| Compound | Symmetry | Theory | Result |
|---|---|---|---|
| tetragonal TcNb3 | P4/mmm, No. 123 | r2SCAN | shear modulus μ 69 GPa; Young's modulus (Y) 187 GPa |
| B20 CoSi | P213 | r2SCAN | net spin moment 0.00 μB per atom |
| CsYHgTe3 | Cmcm | r²SCAN+rVV10 | average volume per atom 36.8 Å^3/atom |
| triclinic Zr5Pb5O14 | P1, No. 1 | r²SCAN+U+rVV10 | average volume per atom 15.2 Å^3/atom |